{"compound": "reaction MoH2(EtCp)2* → MoH2(EtCp)* + (EtCp)* on Mo(110)", "method": "RPBE//rev-vdW-DF2", "remark": "this method puts whole depositions too far uphill", "Δ_rE for separately adsorbed species [eV]": -0.70}